{"formula": "H-terminated Si(111) (one H per surface Si atom)", "case": "band of the Si-H stretch of SiH bonded to three Si (5 modes per cell) at the reacting site before the step Si-H* + SiMe3(NMe2) → Si-SiMe3* + HNMe2, 1.2 nm² cell", "xc": "GGA-PBEsol", "remark": "not checked against measurements", "per-cell infrared absorption intensity for light polarized normal to the surface [km/mol]": 58}